Calculated properties

dissociative attachment of an electron to an isolated GaH$_{3}$(thf) molecule to give GaH$_{2}$(thf) and an atomic hydrogen anion, thf: tetrahydrofuran / CCSD(T)//ωB97X-D3(BJ) (remark: not checked against measurements) / 0 K thermochemical limit for the reaction 2.85 eV
dissociative ionization of gaseous NbF$_{2}$Cl$_{2}$ into NbF$_{2}$Cl + Cl⁺ + 2 e⁻ by electron impact / ωB97M-V//ωB97X-D3(BJ) (remark: not checked against measurements) / 0 K thermochemical limit for the reaction 17.04 eV
gas-phase dissociative attachment (e + Sn(SH)$_{4}$ → SH⁻ + Sn(SH)$_{3}$) / ωB97M-V//ωB97X-D3(BJ) (remark: not checked against measurements) / 0 K thermochemical limit for the reaction 0.62 eV
gas-phase dissociative electron attachment e⁻ + CH2=CF → CF⁻ + CH2, parent molecule: 1-fluorovinyl radical / ωB97M-V//ωB97X-D3(BJ) (remark: not checked against measurements) / 0 K thermochemical limit for the reaction 4.87 eV
gas-phase dissociative ionization e⁻ + AsMe2(NHMe) → AsMe2⁺ + NHMe + 2 e⁻ / ωB97M-V//ωB97X-D3(BJ) (remark: not checked against measurements) / 0 K thermochemical limit for the reaction 10.42 eV
WCl$_{2}$ + Cl⁻ channel of DEA to gaseous WCl$_{3}$ / ωB97M-V//ωB97X-D3(BJ) (remark: not checked against measurements; a ground state's spin is unsure) / 0 K thermochemical limit for the reaction 0.87 eV
polar dissociation of an isolated MoCl(CO) molecule to Mo(CO)⁺ and Cl⁻ by electron impact / PBE0-D3(BJ)//ωB97X-D3(BJ) (remark: not checked against measurements) / 0 K thermochemical limit for the reaction 7.70 eV
SiF(OH) + F⁻ channel of DEA to gaseous SiF$_{2}$(OH) / PBE0-D3(BJ)//ωB97X-D3(BJ) (remark: not checked against measurements) / 0 K thermochemical limit for the reaction 1.30 eV
SnH$_{3}$⁻ + SiH$_{3}$ channel of dissociative attachment to SnH$_{3}$(SiH$_{3}$) in the gas phase / r²SCAN-D4//ωB97X-D3(BJ) (remark: not checked against measurements) / 0 K thermochemical limit for the reaction 0.80 eV
H-atom loss on electron ionization of gaseous SiH(NiPr$_{2}$) (products: Si(NiPr$_{2}$)⁺ + H + 2 e⁻) / PBE0-D3(BJ)//ωB97X-D3(BJ) (remark: not checked against measurements) / 0 K thermochemical limit for the reaction 8.93 eV
the gas-phase dissociative electron attachment e⁻ + AlMe2(NH3) → AlMe2⁻ + NH3 / r²SCAN-D4//ωB97X-D3(BJ) (remark: not checked against measurements) / 0 K thermochemical limit for the reaction 0.16 eV
gas-phase dissociative electron attachment e⁻ + SiF2(OMe) → SiF(OMe)⁻ + F / r²SCAN-D4//ωB97X-D3(BJ) (remark: not checked against measurements) / 0 K thermochemical limit for the reaction 4.58 eV
the gas-phase dissociative ionization e⁻ + Si2H6 → Si2H5⁺ + H + 2 e⁻ / PBE0-D3(BJ)//ωB97X-D3(BJ) (remark: not checked against measurements) / 0 K thermochemical limit for the reaction 11.32 eV
gas-phase dissociative ionization e⁻ + IrCp(C2Me2) → IrCp + MeC≡CMe⁺ + 2 e⁻, C2Me2: 2-butyne / r²SCAN-D4//ωB97X-D3(BJ) (remark: not checked against measurements) / 0 K thermochemical limit for the reaction 13.45 eV
dissociative electron capture by gaseous BCl$_{2}$Br to give BCl$_{2}$⁻ and atomic bromine / ωB97M-V//ωB97X-D3(BJ) (remark: not checked against measurements) / 0 K thermochemical limit for the reaction 2.85 eV
the gas-phase ion-pair formation e⁻ + SiH2(NCO) → SiH(NCO)⁺ + H⁻ + e⁻ / r²SCAN-D4//ωB97X-D3(BJ) (remark: not checked against measurements) / 0 K thermochemical limit for the reaction 10.65 eV